Calculated properties

crystal	system	method	remark	result
OH-terminated α-quartz SiO2(0001) with 9.7 OH nm⁻² as geminal silanols	surface Si atom (bonded to 3 O, and to C of the adsorbate; 1.0 Å below the adsorbate-free surface's top heavy atom) beside reacted CH2 (turned into CH3O (with OH from the slab, on Si)), surface coverage 0.70 nm⁻²	r²SCAN+rVV10	other products may be lower	length of the shortest silicon–oxygen bond 1.62 Å; maximum Si–O bond length 1.63 Å; surface–adsorbate Si–C bond length 1.87 Å
a Si vacancy near the interface of SiO2 on Si(001) under 1.5% biaxial tension	7.6 Å into the Si from interface 1, at a site bonded to 4 Si	r²SCAN	one site in one model; shallow levels aren't counted	q(E_F = E_VBM), Si 0.00 e; stable charge state at the Si CBM -1 e
amorphous indium gallium zinc oxide with an atomic ratio of In:Ga:Zn = 2:1:1	Zn atom (bonded to 4 O; 3.08 Å from the defect) at an O vacancy (charge 0; the missing O was bonded to 2 In, 1 Ga and 1 Zn; nearest metals Ga at 1.7 Å, In at 2.0 Å, In at 2.2 Å, Zn at 2.2 Å and Zn at 3.1 Å)	LAK on r²SCAN geometries	such values missed their lab check; a learned potential made the glass; it may ionize in a larger cell	zinc-67 quadrupolar coupling C_Q 23.5 MHz
Cu self-diffusion in bulk Cu	-	RPBE+D4	the same calculation in r2SCAN missed its lab check	E_vf of Cu 1.71 eV; Cu self-interstitial formation energy 3.99 eV